Rh4SbTe3 (Pm) | r2SCAN meta-GGA | shear modulus: 38 GPa | Young's modulus: 102 GPa
Zr2Mn3Bi (P63/mmc, No. 194) | r2SCAN meta-GGA | magnetic moment: 0.0 μB per atom
Mn2RhGe (P4/mmm, No. 123) | r2SCAN meta-GGA | largest atomic moment: 3.75 μB | magnetisation: 0.00 T | size of the spin polarisation at Fermi level: 0.00 % | lead of parallel spins over the best other order: -59 meV per magnetic atom
YFeOs (Imma, No. 74) | r2SCAN meta-GGA | formation energy: -0.2 eV per atom
TiSbO2 (C2/c) | r2SCAN+U+rVV10 | magnetic moment: 0.0 μB per atom
NaIn3Al4Se8 (P1, No. 1), reaction: release_Se | the RPA on a reaction (on r2SCAN's orbitals, with some energies from r2SCAN+rVV10) (remark: with the correction of another form of a product) | energy to give off solid Se by the RPA: 1.65 eV per Se atom
(111)-oriented Ta2Mo2C3 surface (P4/nmm, No. 129) | r2SCAN meta-GGA | work function: 3.7 eV
ZrAg3Si (C2/m) | r2SCAN meta-GGA | formation energy: -0.4 eV per atom